Within DFT-PBE, RuBiO3 (#161) (+1.5% uniaxial deformation along [0001], cell otherwise fixed) is found to have a computed bandgap of 0.0 eV. Within hybrid DFT (HSE06), a 2D form of chromium silicon telluride (under an in-plane biaxial strain of +1%) is found to have a computed bandgap of 1.2 eV.